crystal  space group  system  theory  calculated band gap Eg [eV]
Zn2As2O7  C2/m  at 15 GPa  PBEsol0  5.53
HfGeN2O  #107  lattice parameters set to HfZrN2O values  SCAN+rVV10  0.00